According to rSCAN, AlIn3P3Sb [Pm] (remark: doubtful: it includes the strain energy of another functional's geometry) has an energy of mixing from In4P3Sb and Al4P3Sb in the Pmm2 structure of 6.780 meV/atom.